| Compound | System | Functional | Remark | Result |
|---|---|---|---|---|
| gaseous Si(NEtMe)(OMe)2 | name: (ethylmethylamido)dimethoxosilicon | G0W0@ωB97X-D3(BJ)//ωB97X-D3(BJ) | not checked against measurements | electron binding energy of occupied level 7, numbered downward from the highest with degenerate levels taken together 11.9 eV; electron binding energy of occupied level 8, numbered downward from the highest with degenerate levels taken together 12.1 eV; electron binding energy of occupied level 9, numbered downward from the highest with degenerate levels taken together 12.5 eV; electron binding energy of occupied level 10, numbered downward from the highest with degenerate levels taken together 12.8 eV; electron binding energy of occupied level 11, numbered downward from the highest with degenerate levels taken together 13.2 eV; electron binding energy of occupied level 12, numbered downward from the highest with degenerate levels taken together 14.0 eV |
| N2-adsorbed hydroxylated m-HfO2 (001) surface, 7.6 bridging OH groups/nm² | coverage 0.95 × 10¹⁴ cm⁻², molecular state | r2SCAN+rVV10 | - | shortest N_ads–Hf_surf bond distance 2.73 Å; largest adsorption-induced change in N-N bond length 0.000 Å |